According to r²SCAN ΔSCF on r²SCAN+rVV10 geometries, a surface Hf atom (bonded to 4 O and 3 H, and to B of the adsorbate; 0.8 Å below the adsorbate-free surface's top heavy atom) beside reacted B2H6 (split into BH2 (on Hf and O) and BH4 (on Hf)) on bare monoclinic HfO2(001) (coverage 0.95 per nm²) (remark: its lab check passed, but had no case like this; the surface is metastable, as it has a lower form; its calibration, in a metal, may not carry over; other products may be lower; less sure for a transition metal in a compound) has a Hf 4f7/2 binding energy (referenced to the vacuum level of the adsorbate-free surface, calibrated to one measured line) of 21.97 eV.